Simulation summary

SrAlSiH, (11-20) surface slab, about 8 Å thick, with Cl for the outermost H
functional: DFT-HSE06
ionization potential: 4.61 eV

ordered Ba0.5Sr0.5Ge in Pmc2_1, orthorhombic
functional: r2SCAN+D3(BJ)-ATM
volume: 30.3 Å³ per atom